First-principles data

CaZn2GaSi (I4mm) / hybrid DFT (HSE06) / electronic density of states near the Fermi level (within about 0.2 eV) 0.173 states/eV per atom / Voigt–Reuss–Hill shear modulus 52.52 GPa / modulus of elasticity (Hill average) 124.9 GPa / elastic stiffness constant C11 132.0 GPa / elastic stiffness constant C12 31.44 GPa / elastic stiffness constant C13 29.51 GPa
Si2CGe (P-4m2), at 10 GPa / GFN1-xTB (tight binding) / electronic density of states near the Fermi level (within about 0.2 eV) 0.172 states/eV per atom / average electron speed at the Fermi level 3.312 10⁵ m/s
Nb2PdSi2 (Immm), +1.5% uniaxial strain parallel to [100] / r2SCAN-L / electronic density of states near the Fermi level (within about 0.2 eV) 0.332 states/eV per atom / total energy per atom referenced to zero strain 2.182 meV/atom / uniaxial stress σ (positive in tension) 3.155 GPa
Zr2TaNbGe2 (Immm), biaxial ε_∥ = +3%, (001) plane / optB88-vdW / electronic density of states near the Fermi level (within about 0.2 eV) 0.548 states/eV per atom / total energy per atom referenced to zero strain 29.91 meV/atom / mean in-plane normal stress in the tension-positive convention 7.940 GPa
Pb2CdSnTe4 (P4mm), biaxial ε_∥ = -2.4%, (110) plane / DFT-LDA / electronic density of states near the Fermi level (within about 0.2 eV) 0.132 states/eV per atom
TaAgAl (P4/nmm) / optB86b-vdW / electronic density of states near the Fermi level (within about 0.2 eV) 0.487 states/eV per atom
Mg2PtPd (P4/mmm) / DFT-LDA / electronic density of states near the Fermi level (within about 0.2 eV) 0.209 states/eV per atom / average electron speed at the Fermi level 11.39 10⁵ m/s
Hf5BN4 (I4/m) / HSEsol / electronic density of states near the Fermi level (within about 0.2 eV) 0.209 states/eV per atom
Sc2AsS (P63/mmc) / DFT (PBEsol) / electronic density of states near the Fermi level (within about 0.2 eV) 0.436 states/eV per atom / Voigt–Reuss–Hill shear modulus 63.77 GPa / modulus of elasticity (Hill average) 157.2 GPa / elastic stiffness constant C11 164.5 GPa / elastic stiffness constant C12 54.38 GPa / elastic stiffness constant C13 64.93 GPa
Pd2CuSn4 (R-3m) / r2SCAN+SOC (remark: doubtful) / electronic density of states near the Fermi level (within about 0.2 eV) 0.349 states/eV per atom
Ba2Zn3S5 (Cmmm) / optB88-vdW / electronic density of states near the Fermi level (within about 0.2 eV) 0.166 states/eV per atom
LuNi (Pm-3m) / vdW-DF2 / electronic density of states near the Fermi level (within about 0.2 eV) 0.681 states/eV per atom / average electron speed at the Fermi level 6.284 10⁵ m/s / direction-averaged ω_p 6.121 eV / direction-averaged ρλ 8.341 10⁻¹⁶ Ω m²
VCo2Zn (Fm-3m) / TM / electronic density of states near the Fermi level (within about 0.2 eV) 0.611 states/eV per atom / average electron speed at the Fermi level 1.961 10⁵ m/s / spin polarization near the Fermi level 88.67 % / largest local magnetic moment (spin contribution) 0.624 μ_B
CuSc2O (R3m), under biaxial strain of +3% in the (0001) plane, other dimensions fixed / r2SCAN+rVV10 / electronic density of states near the Fermi level (within about 0.2 eV) 0.674 states/eV per atom / average electron speed at the Fermi level 2.315 10⁵ m/s / total energy per atom referenced to zero strain 20.76 meV/atom / mean in-plane normal stress in the tension-positive convention 7.162 GPa
CaPtBN (P4/nmm), cell parameters taken from CaNiBN / DFT (r2SCAN) / electronic density of states near the Fermi level (within about 0.2 eV) 0.108 states/eV per atom
V2Mo (I4/mmm) / OFR2 / electronic density of states near the Fermi level (within about 0.2 eV) 1.226 states/eV per atom / average electron speed at the Fermi level 3.854 10⁵ m/s
Y2AuCu (P4/mmm) / r2SCAN+D3(BJ)-ATM / electronic density of states near the Fermi level (within about 0.2 eV) 0.546 states/eV per atom / average electron speed at the Fermi level 5.777 10⁵ m/s / direction-averaged ω_p 5.042 eV / Drude plasma frequency for light polarized in the basal plane 4.847 eV / Drude plasma energy ħω_p along the c axis 5.411 eV / direction-averaged ρλ 12.55 10⁻¹⁶ Ω m²
Pt3Zn (I4/mmm) / r2SCAN-L / electronic density of states near the Fermi level (within about 0.2 eV) 1.173 states/eV per atom / average electron speed at the Fermi level 2.553 10⁵ m/s
MgLaPtGe2 (I-4m2) / WC / electronic density of states near the Fermi level (within about 0.2 eV) 0.249 states/eV per atom
MgCd (P4/mmm) / TM / electronic density of states near the Fermi level (within about 0.2 eV) 0.338 states/eV per atom
CaNiO2 (Cmcm) / DFT (PBEsol) / electronic density of states near the Fermi level (within about 0.2 eV) 0.376 states/eV per atom / spin polarization near the Fermi level -34.79 % / largest local magnetic moment (spin contribution) 0.362 μ_B
Pt5Au (P4/mmm), under biaxial strain of +2.4% in the (001) plane, other dimensions fixed / DFT (PBEsol) / electronic density of states near the Fermi level (within about 0.2 eV) 1.554 states/eV per atom / total energy per atom referenced to zero strain 28.33 meV/atom / mean in-plane normal stress in the tension-positive convention 11.43 GPa
RhPt5 (C2/m) / optB88-vdW / electronic density of states near the Fermi level (within about 0.2 eV) 1.943 states/eV per atom
C15 NbCr2 (Fd-3m), -1.6% uniaxial strain along [001] / MS-B86bl / electronic density of states near the Fermi level (within about 0.2 eV) 1.052 states/eV per atom / total energy per atom referenced to zero strain 0.754 meV/atom / uniaxial stress σ (positive in tension) -1.097 GPa